[DFT (LDA)] CSi4 in No. 74: DOS within ~0.2 eV of E_F = 0.122 states/eV per atom